Computed values

Within DFT (PBEsol), YSi2TaO8 (I-4m2) is found to have an elastic Debye temperature of 620.6 K.
MgZrRuAu (P4mm, No. 99) was studied in DFT (PBEsol), where its elastic Debye temperature equals 278.0 K.
Al₃P₂As (Imm2, No. 44) was studied in GFN1-xTB (tight binding), where its elastic Debye temperature equals 423.5 K.
Within DFT (PBEsol), AgInSiSe₄ (I4̄, No. 82) is found to have an elastic Debye temperature of 213.8 K.
SrNbSbO₆ (P312, No. 149) was studied in DFT (PBEsol), where its elastic Debye temperature equals 390.5 K.
Within DFT (PBEsol), HfNbTi₂C₄ (Cmmm, No. 65) is found to have an elastic Debye temperature of 746.3 K.
Within DFT (PBEsol), RbNaZnSe₂ (I4̄m2, No. 119) is found to have an elastic Debye temperature of 190.8 K.
Within PBEsol0+SOC, BaAsH (P2₁/m, No. 11) is found to have an elastic Debye temperature of 228.9 K.
In₃GaSb₄ (Pmm2, No. 25) was studied in DFT (PBEsol), where its elastic Debye temperature equals 202.5 K.
InAl₃AsSb₃ (Cm, No. 8) was studied in PET-OMat-S (machine-learned potential), where its elastic Debye temperature equals 259.4 K.
Rb₂AuCl (R3̄m, No. 166) was studied in DFT (PBEsol), where its elastic Debye temperature equals 119.6 K.
Within PET-OMat-S (machine-learned potential), Cd2AlAsN4 (Pmn21) is found to have an elastic Debye temperature of 452.1 K.